* triclinic AgCu5Cl12 [P-1, no. 2]: r²SCAN+rVV10 shifted to the HSE06 gap refractive index in the long-wavelength limit 2.16, high-frequency dielectric constant ε∞ 4.67, n at 589 nm 2.37, birefringence in the long-wavelength limit 0.387, birefringence value (Δn) at λ = 589 nm 0.710, E_onset (direct absorption, α = 1/μm) 1.83 eV
* tetragonal Rb3FeCl5 [I422, no. 97]: r²SCAN+U+rVV10 shifted to the HSE06 gap refractive index in the long-wavelength limit 1.64, high-frequency dielectric constant ε∞ 2.70, n at 589 nm 1.66, birefringence in the long-wavelength limit 0.009, birefringence value (Δn) at λ = 589 nm 0.010, Abbe number Vd 41
* K2NiNp3O12 [C2/m]: r²SCAN shifted to the HSE06 gap refractive index in the long-wavelength limit 2.05, high-frequency dielectric constant ε∞ 4.20, n at 589 nm 2.14, birefringence in the long-wavelength limit 0.017, birefringence value (Δn) at λ = 589 nm 0.039, Abbe number Vd 15
* monoclinic Sr3Ti2MoO9 [C2/m, no. 12]: r²SCAN+U shifted to the HSE06 gap refractive index in the long-wavelength limit 2.44, high-frequency dielectric constant ε∞ 5.94, n at 589 nm 3.48, birefringence in the long-wavelength limit 0.047, birefringence value (Δn) at λ = 589 nm 0.456, E_onset (direct absorption, α = 1/μm) 2.07 eV
* trigonal Rb3Sb2Br9 [P-3m1, no. 164]: r²SCAN+rVV10 shifted to the HSE06 gap refractive index in the long-wavelength limit 2.18, high-frequency dielectric constant ε∞ 4.76, n at 589 nm 2.46, birefringence in the long-wavelength limit 0.013, birefringence value (Δn) at λ = 589 nm 0.031, E_onset (direct absorption, α = 1/μm) 2.37 eV
* monoclinic PON [Cc, no. 9]: r²SCAN shifted to the HSE06 gap refractive index in the long-wavelength limit 1.79, high-frequency dielectric constant ε∞ 3.21, n at 589 nm 1.81, birefringence in the long-wavelength limit 0.104, birefringence value (Δn) at λ = 589 nm 0.112, Abbe number Vd 57
* orthorhombic SnO(SeO3) [Ima2, no. 46]: r²SCAN shifted to the HSE06 gap refractive index in the long-wavelength limit 1.86, high-frequency dielectric constant ε∞ 3.47, n at 589 nm 1.90, birefringence in the long-wavelength limit 0.066, birefringence value (Δn) at λ = 589 nm 0.074, Abbe number Vd 34
* triclinic Na2VOF5 [P1, no. 1]: r²SCAN shifted to the HSE06 gap refractive index in the long-wavelength limit 1.51, high-frequency dielectric constant ε∞ 2.29, n at 589 nm 1.54, birefringence in the long-wavelength limit 0.169, birefringence value (Δn) at λ = 589 nm 0.186, Abbe number Vd 31
* C16H22O14P4Pr2 [P-1]: r²SCAN+rVV10 shifted to the HSE06 gap refractive index in the long-wavelength limit 1.73, high-frequency dielectric constant ε∞ 2.99, n at 589 nm 1.76, birefringence in the long-wavelength limit 0.194, birefringence value (Δn) at λ = 589 nm 0.221, Abbe number Vd 33
* trigonal SrCuPdF6 [P312, no. 149]: r²SCAN shifted to the HSE06 gap refractive index in the long-wavelength limit 1.51, high-frequency dielectric constant ε∞ 2.29, n at 589 nm 1.52, birefringence in the long-wavelength limit 0.045, birefringence value (Δn) at λ = 589 nm 0.050, Abbe number Vd 55
* tetragonal CaPbZn2F8 [I-4, no. 82]: r²SCAN shifted to the HSE06 gap + spin-orbit coupling refractive index in the long-wavelength limit 1.60, high-frequency dielectric constant ε∞ 2.55, n at 589 nm 1.62, birefringence in the long-wavelength limit 0.005, birefringence value (Δn) at λ = 589 nm 0.005, Abbe number Vd 48
* CdPt(PO4)2 [C2/m]: r²SCAN shifted to the HSE06 gap refractive index in the long-wavelength limit 1.94, high-frequency dielectric constant ε∞ 3.76, n at 589 nm 1.99, birefringence in the long-wavelength limit 0.089, birefringence value (Δn) at λ = 589 nm 0.107, Abbe number Vd 24